First-principles data

Calculations on Tl3ClBr2(001) surface in Immm, orthorhombic (13.7 Å thick layer) with r2SCAN yield a surface energy of 0.16 J/m².
Calculations on Ni3Si4(010) surface in C2/m, monoclinic (9.0 Å thick layer) with PBEsol yield a surface energy of 1.93 J/m².
With vdW-DF3-opt2, we obtain for Mo2W3Ta3(100) surface in Immm, orthorhombic (8.0 Å thick layer) (remark: doubtful: it includes the strain energy of another functional's geometry) a surface energy of 3.86 J/m².
With r²SCAN+SOC, we obtain for AuTa8(110) surface in I4/mmm, tetragonal (6.8 Å thick layer) (remark: doubtful: it includes the strain energy of another functional's geometry) a surface energy of 3.07 J/m².
Calculations on Ru2YGeSi(100) surface in I4mm, tetragonal (8.3 Å thick layer) with r²SCAN+rVV10 (remark: doubtful: it includes the strain energy of another functional's geometry) yield a surface energy of 2.47 J/m².
With r2SCAN, we obtain for Ge5S2SeTe2(010) surface in Cm, monoclinic (4.0 Å thick layer) (remark: doubtful: it includes the strain energy of another functional's geometry) a surface energy of 0.13 J/m².
Calculations on InNiNb4C2(11-20) surface in P-6m2, hexagonal (7.8 Å thick layer) with r²SCAN+rVV10 yield a surface energy of 2.71 J/m².
Calculations on the (11-20) surface of LaIrCoO6 in P312 (5.0 Å film) with HSE06 (remark: doubtful: it includes the strain energy of another functional's geometry) yield a surface energy of 0.72 J/m².
With PBEsol, we obtain for Al2Pt2Ba(100) surface in P4/nmm, tetragonal (6.6 Å thick layer) a surface energy of 0.94 J/m².
Calculations on GaBaLiP2(100) surface in C2/m, monoclinic (21.6 Å thick layer) with PET-OMAD-S+D3(BJ) (machine-learned potential) yield a surface energy of 1.24 J/m².
Calculations on BiSc6O12(11-20) surface in R-3, rhombohedral (9.4 Å thick layer) with PBEsol yield a surface energy of 1.24 J/m².
With N12, we obtain for Bi2SnIn2Ca(010) surface in Pmc21, orthorhombic (10.7 Å thick layer) (remark: doubtful: it includes the strain energy of another functional's geometry) a surface energy of 0.57 J/m².
With HSE03, we obtain for Co3Mn3Si2(11-20) surface in R3m, rhombohedral (7.9 Å thick layer) (remark: doubtful: it includes the strain energy of another functional's geometry) a surface energy of 1.70 J/m².
Calculations on SnCdO3(010) surface in P21/m, monoclinic (8.1 Å thick layer) with SG4 (remark: doubtful: it includes the strain energy of another functional's geometry) yield a surface energy of 1.11 J/m².
Calculations on the (100) surface of BaAu in Pnma (4.1 Å film) with MACE-MPA-0 (machine-learned potential) yield a surface energy of 0.38 J/m².
With PET-MAD-S 1.6 (machine-learned potential), we obtain for AlIn8(100) surface in I4/mmm, tetragonal (5.1 Å thick layer) a surface energy of 0.47 J/m².
With PET-OMAD-S (machine-learned potential), we obtain for BiRhCa(110) surface in Pnma, orthorhombic (7.9 Å thick layer) a surface energy of 0.98 J/m².
Calculations on HgBeS2(11-20) surface in R3m, rhombohedral (9.3 Å thick layer) with HSE06 yield a surface energy of 0.06 J/m².
With PET-OMAD-S (machine-learned potential), we obtain for Hg2La(11-20) surface in P6/mmm, hexagonal (5.0 Å thick layer) a surface energy of 0.77 J/m².
With HSE06, we obtain for BaLi2GeO4(100) surface in I-42m, tetragonal (8.1 Å thick layer) a surface energy of 0.82 J/m².
Calculations on Ga3NiSr(100) surface in I4mm, tetragonal (4.3 Å thick layer) with r2SCAN yield a surface energy of 1.00 J/m².
Calculations on Pt4V(110) surface in I4/m, tetragonal (13.0 Å thick layer) with MEAM (force field) yield a surface energy of 2.81 J/m².
With AM05, we obtain for Y3PTe2(10-10) surface in P-3m1, trigonal (10.7 Å thick layer) (remark: doubtful: it includes the strain energy of another functional's geometry) a surface energy of 1.16 J/m².
Calculations on In2AgSr(11-20) surface in R-3m, rhombohedral (4.7 Å thick layer) with HSE06 (remark: doubtful: it includes the strain energy of another functional's geometry) yield a surface energy of 0.62 J/m².